bare copper(111), reaction Ru(EtCp)2 → Ru(EtCp)* + EtCp* (Ru(EtCp)2 = bis(ethylcyclopentadienyl)ruthenium) at a full inhibitor layer of 1,2,4-triazole (bound by triazole → C2H2N3* + ½ H2; 5.4 per nm²), less one molecule per cell,, 1.48 nm² slab cell, gas phase at 10 Pa by transition-state theory on r2SCAN+rVV10 (remark: not checked against measurements; a lower path may exist; a product has no bond to the surface, and might desorb; from a constrained structure, not a true saddle; the inhibitors move aside, over an unknown barrier; the product can fall back, so it assumes a further step that takes 1 s; with estimated vibrations) → log10(r_net / s⁻¹) per site at 150 °C, competing reactions neglected -24.7, log10(r_net / s⁻¹) per site at 250 °C, competing reactions neglected -22.4, log10(r_net / s⁻¹) per site at 350 °C, competing reactions neglected -20.9
a-HfO₂ (6.7 OH/nm²), tris(methylcyclopentadienyl)yttrium adsorbed, cell footprint 1.19 nm² by transition-state theory on r2SCAN+rVV10 (remark: not checked against measurements; crowded by its periodic images; one patch of a glass that a learned potential made) → Arrhenius E_des for intact molecular desorption at 250 °C 1.53 eV, lg(A/s⁻¹) for desorption of the undissociated molecule, T = 250 °C 19.7, log10 of the molecular desorption rate constant in s⁻¹ at 150 °C 1.4, log10 of the molecular desorption rate constant in s⁻¹ at 250 °C 5.0, log10 of the molecular desorption rate constant in s⁻¹ at 350 °C 7.3, log10 of the molecular desorption rate constant in s⁻¹ at 450 °C 9.0